{"formula": "Cl at the Σ11 (113)[1-10] symmetric tilt grain boundary in fcc Cu", "case": "most stable site, one solute atom per 0.85 nm²", "xc": "r2SCAN meta-GGA", "shortest Cl–Cu interatomic distance involving the solute [Å]": 2.34, "Bader charge of solute Cl [e]": -0.61, "Voronoi volume of the Cl solute [Å^3]": 13.2}
{"formula": "HfCl4 on the bare dimer-reconstructed (100) surface of diamond, (2×1) with symmetric dimers", "case": "not dissociated, surface concentration 0.99E14 cm-2", "xc": "HSE06-D3//r²SCAN+rVV10", "remark": "the same calculation in r2SCAN+rVV10 missed its lab check", "adsorption energy, defined as E(adsorbate/surface) − E(surface) − E(free adsorbate) [eV]": -1.81}
{"formula": "(0001) surface of β-Si3N4 with 6.0 OH and 6.0 NH groups per square nanometre", "case": "H2O adsorbed on a full inhibitor layer of bis(dimethylamino)dimethylsilane (bound by SiMe2(NMe2)2 + H* → SiC4H12N* + C2H7N; 2.0 per nm²), lateral cell area: 1.50 nm²", "xc": "HSE06-D3(BJ)//r²SCAN+rVV10", "remark": "r2SCAN+rVV10 missed its lab check on layers' densities and losses; the slab has a lower form", "molecular ΔE_ads (negative for binding) [eV]": -0.37}
{"formula": "adsorbed CN on Sc–Si-terminated ScSi(010) (lattice constants ordered c < a < b)", "xc": "rev-vdW-DF2", "remark": "the program warned about an electronic state", "nearest surface Sc distance from adsorbate C [Å]": 2.36, "nearest surface Sc distance from adsorbate N [Å]": 2.25, "C–N bond distance in the adsorbate [Å]": 1.18}
{"formula": "hydroxylated α-Al2O3(0001) with 15.3 bridging OH/nm², after adsorption of 2.9 HCl/nm²", "case": "lateral cell area of 1.37 nm²", "xc": "rev-vdW-DF2//r²SCAN+rVV10", "vacuum level shift relative to the unmodified surface, referenced to the electrostatic potential deep in the slab [eV]": 2.53}
{"formula": "D022-TiGa3", "case": "J ⟂ [1-10] within the (111) surface plane, single crystal, Fuchs-Sondheimer-type diffuse surfaces with p = 0", "xc": "r²SCAN + a Boltzmann size-effect model", "remark": "not checked against measurements; its bulk resistivity comes from a calculation that missed its lab check", "line resistivity at 295 K (5 nm CD, aspect ratio 1) [μΩ cm]": 39.9, "line resistivity at 295 K (10 nm CD, aspect ratio 1) [μΩ cm]": 26.2, "line resistivity at 295 K (20 nm CD, aspect ratio 1) [μΩ cm]": 19.2}
{"formula": "the gas-phase reaction TiCl3(iPr-amd) → TiCl3 + iPr-amd", "case": "iPr-amd: N,N'-diisopropylacetamidinato", "xc": "ωB97M-V//PBE0-D3(BJ)", "remark": "not checked against measurements; unsure, as CCSD(T) disagrees", "reaction enthalpy for bond cleavage at 298 K [kJ/mol]": 325.6, "Gibbs free energy change of the reaction at 298 K and 1 bar [kJ/mol]": 265, "Gibbs free energy change of the reaction at 500 K and 1 bar [kJ/mol]": 223, "Gibbs free energy change of the reaction at 700 K and 1 bar [kJ/mol]": 182}
{"formula": "α-cristobalite SiO2(101) with 4.9 Q³ silanols/nm²", "case": "Mo atom (in Cl3H2MoO2; bonded to 2 O and 3 Cl, and to O of the surface) of the adsorbed product of the step O-MoOCl3* + H2O → O-MoCl3(OH)2* (earlier: MoOCl4 binds at O-H and loses Cl as HCl), 0.61 nm⁻² coverage", "xc": "r²SCAN on r²SCAN+rVV10 geometries", "remark": "the product may have lower forms", "ground-state partial charge on Mo from Bader analysis [e]": 2.62}